Calculated properties

(101̄0)-oriented Ru₄Pt surface (space group P6₃/mmc), 4.7 Å slab; DFT-r2SCAN; electron work function: 5.09 eV
HgP₂ (space group P4₃2₁2); DFT-r2SCAN; ΔHf: -0.01 eV per atom
VWFe₂, (110)-oriented film, ~8 Å thick, outermost Fe replaced by Ni; DFT-HSE06; DOS within ~0.2 eV of EF: 0.499 states/eV per atom
Cs₂MgCl₄ (space group I4/mmm); DFT-PBEsol; calculated min. direct gap: 5.071 eV
ordered Cd₀.₆Hg₀.₄Se₀.₂Te₀.₈ (space group R3m); PET-OMAD-S (machine-learned potential); GH: 12.81 GPa; Hill-averaged Young's modulus: 34.87 GPa; elastic stiffness constant C11: 63.38 GPa; elastic stiffness constant C12: 33.06 GPa; elastic stiffness constant C13: 29.22 GPa; elastic stiffness constant C33: 66.76 GPa
AlB2-type CrB2 (space group P6/mmm), Re substituting for Cr, 1 in 8; DFT-PBEsol; DOS within ~0.4 eV of EF: 0.656 states/eV per atom; spin polarization ratio near the Fermi energy: 44.04 %; net spin magnetisation per cell: 7.902 Bohr magnetons; largest atomic spin magnetic moment: 1.110 Bohr magnetons
tin disulfide (space group I4₁/amd), Se dopant on a Sn site (SeSn), 1-in-8 replacement; SCAN+rVV10; calculated width of the largest electronic gap close to EF: 1.231 eV; calculated ε(lowest unoccupied) − ε(highest occupied): 1.231 eV; vs expt.: undoped SnS2 (CdI2 type, berndtite, P-3m1): band gap 2.2 eV
1T-TiSe2 (space group P-3m1), Ca substituting for Ti, 1 in 9; DFT-r2SCAN (remark: doubtful: it includes the strain energy of another functional's geometry); ΔE_sub: 1.21 eV